[RPBE + transition-state theory with r2SCAN vibrations] Ru₂Si (space group Pnma, orthorhombic), ruthenium self-interstitial (Ruᵢ) (remark: the same calculation in r2SCAN missed its lab check on diffusion in compounds; its lowest form is Ru on Si's site plus Si interstitial): log₁₀ of the defect's own diffusivity parallel to b (cm²/s, not multiplied by defect concentration) at 300 °C = -10.7
[PBEsol on r2SCAN+rVV10 geometries] freestanding (001)-oriented HfO₂ thin film 6 cation layers thick, cut from the ferroelectric orthorhombic Pca2_1 phase, polar direction c, 1×2 lateral cell, positive face capped with 2 OH⁻ and negative face with 2 H⁺, 2 Dy atoms on the Hf sublattice and 1 vacant O site per 52 Å² cell, dopants confined to the outermost cation layer of the negative-polarity face (remark: the same calculation in r2SCAN+rVV10 missed its lab check; the doped film is only metastable with the dopants in the middle): segregation energy from the film's middle (negative if favorable) = -0.296 eV per Dy
[harmonic transition-state theory on rev-vdW-DF2] the reaction CH2C(O)CHC(CH)O* → CH2C(O)CHC(C)O* + H* on Mo(111) (remark: this method missed its lab check on barriers): log10(k_f/s⁻¹) at 200 °C = 11.2, log10(k_f/s⁻¹) at 300 °C = 11.5, log10(k_f/s⁻¹) at 400 °C = 11.7, log10 of the reverse rate constant in s⁻¹ at 300 °C, per site at unit coverages = 3.7
[HSE06 ΔSCF on r2SCAN+rVV10 geometries] α-cristobalite SiO₂(101) with 4.9 Q³ silanols/nm², surface O atom (bonded to Si, and to Si of the adsorbate; level with the adsorbate-free surface's top heavy atom) beside the adsorbed product of the step O-SiH(NMe2)2* + H → O-SiH(NMe2)(NMeCH2)* + H2 (earlier: SiH(NMe2)3 binds at O-H and loses NMe2 as HNMe2), θ = 0.61 nm⁻² (remark: its lab check passed, but had no case like this; the product may have lower forms): BE(O 1s) relative to E_vac of the surface prior to adsorption (single-line experimental calibration) = 537.56 eV, XPS chemical shift of O 1s from the substrate component = -0.39 eV
[rev-vdW-DF2//r2SCAN+rVV10] bare Cu(111), reaction Ru(EtCp)2 → Ru(EtCp)* + EtCp* (Ru(EtCp)2 = bis(ethylcyclopentadienyl)ruthenium) at a full inhibitor layer of iodoethane (bound by EtI → C2H5* + I*; 2.7 per nm²), 1.48 nm² cell (remark: not checked against measurements; a surface atom is drawn up, over an unknown barrier; from a constrained structure, not a true saddle): ΔE‡ relative to the separated reactants = 2.59 eV, energy barrier with respect to the adsorbed state = 3.24 eV, inhibitor-induced shift in transition-state energy (inhibited minus uninhibited surface, each at its best site) = 2.49 eV
[transition-state theory on ωB97M(2)//PBE0-D3(BJ)] gas-phase reaction Ti(NEt2)4 + H2O → Ti(NEt2)3(OH) + HNEt2 (remark: not checked against measurements; the barrier from the reactants' complex may be much higher): log10 of the pseudo-first-order rate constant in s⁻¹ at 100 Pa of co-reactant and 200 °C = 0.3, log10 of the pseudo-first-order rate constant in s⁻¹ at 100 Pa of co-reactant and 300 °C = 0.5, log10 of the pseudo-first-order rate constant in s⁻¹ at 100 Pa of co-reactant and 400 °C = 0.6
[r2SCAN+rVV10//rev-vdW-DF2] an adlayer of acac on Si-terminated NiSi2(111), 1.54 nm² cell, acac: acetylacetonate (remark: not checked against measurements): adlayer energy of formation normalized per adsorbate, 0.7 adsorbates per nm², reference gases CH₄, H₂O and H₂ = 4.53 eV, adlayer energy of formation normalized per adsorbate, 1.3 adsorbates per nm², reference gases CH₄, H₂O and H₂ = 4.55 eV, adlayer energy of formation normalized per adsorbate, 2.0 adsorbates per nm², reference gases CH₄, H₂O and H₂ = 4.57 eV, adlayer energy of formation normalized per adsorbate, 2.6 adsorbates per nm², reference gases CH₄, H₂O and H₂ = 4.62 eV, adlayer energy of formation normalized per adsorbate, 4.6 adsorbates per nm², reference gases CH₄, H₂O and H₂ = 5.08 eV, adlayer energy of formation normalized per adsorbate, 5.2 adsorbates per nm², reference gases CH₄, H₂O and H₂ = 5.34 eV
[HSE06 on r2SCAN geometries] a-InGaZnO₄ at a low density of 4.75 g/cm³, In atom (bonded to 5 O at 2.06 to 2.33 Å), undefected host, quenched structure no. 5 (remark: such values missed their lab check, which had only other elements; a learned potential made the glass; the sign means little, as η is near 1): C_Q (e²qQ/h) of ¹¹⁵In = 163 MHz
[optB88-vdW//rev-vdW-DF2] reaction Ir(chd)* → Ir(cyclo[CH2CHCHCHCHCH])* + H* on Ir(111), chd: 1,3-cyclohexadiene (remark: this method puts whole depositions too far uphill): Δ_rE for separately adsorbed species = -0.04 eV
[BEEF-vdW on rescaled rev-vdW-DF2 geometries] W_Al in Al₃Ti(110) (Al-terminated, top-plane site) (remark: the same calculation in rev-vdW-DF2 missed its lab check on pure metals): substitutional formation energy E_form (W supplied by solid tungsten, Al removed to solid aluminum) = 2.45 eV, segregation energy ΔE_seg referenced to a like site 5.4 Å beneath the surface (negative values favour this site) = 0.94 eV
[PBEsol on r2SCAN geometries] amorphous ZrO₂ capacitor with TiN(001) electrodes and 5.2 excess O atoms per nm², model's only Ti atom bonded to four N and two O in the electrode in a stack (remark: atoms' shifts narrowly missed their lab check; one small model of the interface): initial-state Ti 2p core-level shift relative to the average line inside the electrode = 1.03 eV
[scalar-relativistic r2SCAN] isolated neutral N–O atom pair, b = 0 trajectory on the lowest electronic state found, as a function of relative translational energy (remark: not checked against measurements): distance of closest approach r_0 at E = 1000 eV = 0.2326 Å, distance of closest approach r_0 at E = 3000 eV = 0.1281 Å
[RPBE//r2SCAN+rVV10] initially clean bixbyite Y₂O₃(111) after adsorption of 1.5 HCl/nm², periodic surface cell, 1.94 nm² in area: vacuum potential energy step change from the unmodified surface, relative to the deep-slab potential = 0.23 eV
[binary-encounter-Bethe (BEB) theory on Hartree-Fock orbitals with an ωB97M-V threshold] gaseous Ru(EtCp)2, name: bis(ethylcyclopentadienyl)ruthenium (remark: not checked against measurements; Hartree-Fock's electronic state may differ from DFT's): σ_max (total electron-impact ionization) = 37.7 Å², position of the maximum in the electron ionisation cross-section = 74 eV
[HSE06 (relaxed in HSE06)] H at an interstitial site in a-Ga₂O₃, 180-atom model no. 7, E_F = E_CBM, chemical potential from ½H₂ (remark: a learned potential made the glass; the activation energy is too high, to judge by measurements): E_f + E_m (lowest formation energy, long-range migration barrier), q = +1 = 1.07 eV
[LC-ωPBE-D3(BJ)/SMD//B3LYP-D4] the aqueous cleavage of the Si-O bond of Si(OH)3-OHf(OH)3 (a cluster model of a silicate of Hf) by HF, 3 further explicit waters, etchant at 1 mol/L, associative path (remark: this method missed its lab check; the change with temperature is unreliable; the metal has fewer neighbors than in many solids, so may react far more easily than its film; the metal may hold too few waters; forms with a further bridge, which can be much lower, were left out): per-bond log10 TST rate (rate in s⁻¹) for 1 M etchant at T = 80 °C = 3.5
[HSE06] beta-Si3N4 (space group P63/m), Al on Si's site next to a vacancy of N, charge -1, spin 1/2, on the N site with 3 Si at a mean 1.73 Å, about Cs symmetry, nucleus: Al with 3 N at 1.87 to 1.89 Å, part of the defect, 2.72 Å from the atom with the most spin (remark: the isotropic part lacks core polarization): aluminum-27 A-tensor principal value closest to zero = -34.3 MHz, principal ²⁷Al hyperfine coupling of second-largest magnitude = -53.2 MHz, aluminum-27 A-tensor principal value with the largest magnitude = -55.0 MHz
[r2SCAN+rVV10] HfF₄(100) slab with one more HfF₄ unit, reaction Hf* + TMEDA(g) → Hf(TMEDA)* (TMEDA = tetramethylethylenediamine) at the added Hf atom (originally bonded to 6 F), periodic surface cell, 1.52 nm² in area (remark: not checked against measurements): reaction energy of the ligand uptake step = -3.03 eV
[r2SCAN+rVV10] amorphous TiSi2O6, one H2 molecule (remark: not checked against measurements; a learned potential made the glass; in some cells counted from a lower form of the glass): E_sol (most stable site, vs. free gas, < 0 if bound, median of 5 cells) = -0.14 eV, median of the minimum-energy-site solution energies of 5 cells (ZPVE included, free gas as reference, negative means bound) = -0.09 eV
[r²SCAN] ZrC (space group Fm-3m, cubic), ruthenium substitutional on carbon (RuC): QTAIM atomic charge q(Ru) = -1.35 e, Ru site moment, m(Ru) = 0.0 μB, Ω_rel = 14.5 Å3, closest Ru-Zr contact = 2.37 Å, closest Ru-C contact = 2.83 Å
[r2SCAN+rVV10//rev-vdW-DF2] the reaction RhCl(CO)* → RhCl* + CO* on Rh(211) (remark: the same calculation in rev-vdW-DF2 missed its lab check; the slab's lower magnetic state isn't used): forward activation barrier from the adsorbed reactant = 0.30 eV
[ωB97M-V//r2SCAN+rVV10] amorphous HfO₂ with 6.7 OH/nm², reaction O-H* + Hf(NMe2)4 → O-Hf(NMe2)3* + HNMe2 (Hf(NMe2)4 = tetrakis(dimethylamido)hafnium) at a full inhibitor layer of pyrrole (bound by pyrrole + OH* → C4H4N* + H2O; 3.3 per nm²), less one molecule per cell,, 1.19 nm² of surface per supercell (remark: not checked against measurements; one patch of a glass that a learned potential made; the top may be a constrained point on the way into the layer): ΔE‡ relative to the separated reactants = -1.24 eV, inhibitor-induced shift in transition-state energy (inhibited minus uninhibited surface, each at its best site) = 0.88 eV
[r²SCAN] Co at the coincidence interface between Ru(0001) and β-Si₃N₄(0001), areal solute density 1/1.58 nm⁻², commensurate 25:3 surface cells, θ = 30°, ε(Si₃N₄) = 2.6%, 2.6% (remark: not checked against measurements; an idealized interface, with no sites tried inside the Si3N4): fracture-surface segregation energy of a solute in Ru, from a bulk substitutional site to the Ru fracture surface, negative if bound = -0.50 eV
[r2SCAN+rVV10] tetragonal (P42/nmc) ZrO₂ co-doped with Al on 6.25% and Ce on 3.12% of the cation sites, with compensating vacancies on 1.56% of the O sites, 0 GPa, Zr₂₉Al₂CeO₆₃ quasirandom supercell, single configuration (remark: not checked against measurements): shortest pseudocubic lattice parameter = 5.081 Å, intermediate-length cell edge in the pseudocubic setting = 5.100 Å, maximum pseudocubic lattice parameter = 5.215 Å